Computed values

CsTlO [C2/m] | r²SCAN+rVV10 | CBM effective mass: 0.42 m_e